Simulation summary

Formula & Symmetry & System & Functional & Remark & Fermi contact term for ⁶⁹Ga [MHz] & Anisotropic part (A∥ − a_iso)/2 of the ⁶⁹Ga hyperfine interaction [MHz] \\
\hline
GaN & - & N vacancy complexed with Ga-site Fe, charge +1, spin 5/2, about Cs symmetry, nucleus: Ga with 4 N at 1.94 to 1.97 Å, 3.18 Å from the atom with the most spin, mean of 2 alike & HSE06 & the isotropic part lacks core polarization & 7.96 & 1.10 \\
β-Ga2O3 & C2/m, monoclinic & Ga vacancy, charge +2, spin 3/2, on the Ga site with 4 O at a mean 1.84 Å, about C1 symmetry, nucleus: Ga with 6 O at 1.92 to 2.09 Å, 2.0 Å from the atom with the most spin & DD-PBE0 on HSE06 geometries & a lower, rearranged state exists; the state is in doubt; the ground state is unsure; the isotropic part lacks core polarization & -25.5 & -0.30 \\